## ordered BaGa2.5Al1.5 (P-4m2)
DFT-r2SCAN results
electronic DOS at the Fermi energy: 0.23 per eV per atom

## AlRh3Fe2 (Cmmm)
DFT-r2SCAN results
electronic DOS at the Fermi energy: 0.57 per eV per atom